First-principles data

- SiF3I adsorbed on Si-terminated Mo5Si3(110): rev-vdW-DF2 d(I_ads–Mo_surf), shortest 2.87 angstrom, maximum F–Si bond distance in the adsorbate 1.59 angstrom, Si–I bond length in the adsorbate 2.54 angstrom